According to PBEsol, a (111) slab of Ru (ca. 11 Å thick, outermost ruthenium exchanged for gold) has a mean distance to the nearest neighbour of 2.632 Å, a height between the outermost atoms of 9.125 Å and a distance from a replaced site to the nearest atom of the rest of the film of 2.897 Å.
At the PET-OMat-S (machine-learned potential) level, an In_{Pb} center in MgAu₂PbSn₂ (R3m) (1 in every 4 substituted) shows a substitution energy of -0.18 eV.
According to r2SCAN, Na₃Ba₃BiP₂ (P-6) has a mean electron mass of 0.27 m_e.
According to LDA, Sc₃In₃Y₂N₈ (Pm) (remark: doubtful: it includes the strain energy of another functional's geometry) has an energy of mixing from Sc3YN4 and In3YN4 in the P21/m structure of 44.52 meV/atom.
According to rev-vdW-DF2, a nanosheet of alpha-SnO (P4/nmm) (3 layers thick) has a cleavage energy of 0.42 J/m2.
At the PBE+D3(BJ) level, Y₂C₂IBr (Cm) shows an energy of formation of -1.17 eV/atom.
At the r2SCAN level, F substituting for O (site 3 of 3) in TiSi2O6 (C2) (1 in 24) shows a net spin moment of the cell of 1 μB and a largest spin moment on one atom of 0.560 μB.
According to HSE06@PBE, a neutral Se vacancy (site 4 of 4) in W3MoSe8 (P-6m2) (36-atom cell) (remark: doubtful) has a theoretical widest gap near the Fermi level of 0.749 eV.